Calculated properties

We ran r2SCAN+rVV10 with HSE06 band edges on Si<sub>2</sub>N<sub>2</sub>O(100) with a SrSn<sub>2</sub>As<sub>2</sub>(0001) overlayer (remark: this method failed a lab check: a barrier's change between two metals on one substrate) and found that its n-SBH is 3.31 eV and its p-SBH is 3.34 eV.